Calculated properties

gamma-BiB3O6 (space group P21/c) was studied in r2SCAN meta-GGA, where its rigidity modulus equals 112 GPa and its E equals 267 GPa.
B33 ZrNi (space group No. 63) was studied in DFT (PBEsol), where its rigidity modulus equals 38 GPa and its E equals 106 GPa.
Within r2SCAN meta-GGA, orthorhombic Li₂CuSb (space group No. 63) is found to have a rigidity modulus of 20 GPa and an E of 52 GPa.
Within r2SCAN meta-GGA, rhombohedral YMo(BO₃)₂ (space group No. 148) is found to have a rigidity modulus of 62 GPa and an E of 165 GPa.
Within r2SCAN meta-GGA, tetragonal LuHfCN (space group No. 123) is found to have a rigidity modulus of 178 GPa and an E of 417 GPa.
tetragonal Ti₃Te₂ (space group No. 139) was studied in DFT (PBEsol), where its rigidity modulus equals 37 GPa and its E equals 89 GPa.
Within DFT (PBEsol), cubic Nb₃W (space group No. 225) is found to have a rigidity modulus of 45 GPa and an E of 127 GPa.
Within r2SCAN meta-GGA, monoclinic La₃BiO₃ (space group No. 15) is found to have a rigidity modulus of 26 GPa and an E of 68 GPa.
monoclinic Ge₄Si₅O₁₈ (space group No. 5) was studied in r2SCAN meta-GGA, where its rigidity modulus equals 36 GPa and its E equals 84 GPa.
Within r2SCAN+rVV10, monoclinic K₂AuAsS₄ (space group No. 11) is found to have a rigidity modulus of 10 GPa and an E of 25 GPa.
trigonal Ni₂Be₃Si (space group No. 156) was studied in r2SCAN meta-GGA, where its rigidity modulus equals 71 GPa and its E equals 189 GPa.
Within r2SCAN+rVV10, cubic Zn₇BeTe₈ (space group No. 216) is found to have a rigidity modulus of 27 GPa and an E of 68 GPa.
Within r2SCAN meta-GGA, LiLu2Mg2AsS4 (space group C2/m) is found to have a rigidity modulus of 44 GPa and an E of 110 GPa.
Within r2SCAN meta-GGA, rhombohedral Ga₂SiS (space group No. 160) is found to have a rigidity modulus of 31 GPa and an E of 81 GPa.
Within r2SCAN meta-GGA, tetragonal NaMgMn₂GeAs (space group No. 99) is found to have a rigidity modulus of 34 GPa and an E of 84 GPa.
monoclinic tantalum oxide phosphate (space group No. 9) was studied in r2SCAN meta-GGA, where its rigidity modulus equals 56 GPa and its E equals 136 GPa.
monoclinic Li₂In₄AlAs₃Se₄ (space group No. 5) was studied in r2SCAN+rVV10, where its rigidity modulus equals 22 GPa and its E equals 56 GPa.
Within r2SCAN+rVV10, rhombohedral Li₂MgSn₂Te₄ (space group No. 166) is found to have a rigidity modulus of 20 GPa and an E of 51 GPa.
trigonal Ni₂GaAl₂ (space group No. 164) was studied in r2SCAN meta-GGA, where its rigidity modulus equals 94 GPa and its E equals 232 GPa.
Within r2SCAN meta-GGA, rhombohedral CaMg₃Ti₄O₁₂ (space group No. 146) is found to have a rigidity modulus of 85 GPa and an E of 218 GPa.
triclinic Ba₃SrGa₃Al₃O₁₂Te (space group No. 1) was studied in r2SCAN meta-GGA, where its rigidity modulus equals 34 GPa and its E equals 90 GPa.
Within r2SCAN meta-GGA, monoclinic Fe₂AlSi₃ (space group No. 14) is found to have a rigidity modulus of 116 GPa and an E of 279 GPa.
monoclinic LNO327 (space group No. 11) was studied in r2SCAN+U, where its rigidity modulus equals 70 GPa and its E equals 182 GPa.
hexagonal Mg₂NTe (space group No. 194) was studied in r2SCAN meta-GGA, where its rigidity modulus equals 23 GPa and its E equals 62 GPa.